Calculated properties

Mg3CdSn2O8 in Imm2, No. 44, chlorine atom occupying an oxygen lattice site (next to 1 Cd, 2 Mg and 1 Sn), sublattice concentration 1/16 by DFT-r2SCAN => energy of substitution 3.2 eV
Y3Sc2In2N7 in R3m, No. 160, calcium atom occupying an yttrium lattice site (site 1 of 3), sublattice concentration 1/9 by DFT-HSE06 (remark: doubtful: it includes the strain energy of another functional's geometry) => energy of substitution 3.2 eV